First-principles data

Task: estimate the HSE06 result for the (110) surface of AgCl (P42/mnm) (17.5 Å film) (remark: doubtful: the cells may differ in a second way, such as a distortion that only some of them made, so their differences needn't come from the stated change).
Answer: calculated lowest direct bandgap 2.850 eV
Experimentally, bulk AgCl (Fm-3m) has a smallest direct gap of 5.15 eV.

Task: estimate the BEEF-vdW result for a neutral S vacancy in CaLaCuSSe2 (Cmcm) (36-atom cell, from the pure elements) (remark: doubtful: it includes the strain energy of another functional's geometry).
Answer: defect formation energy 4.11 eV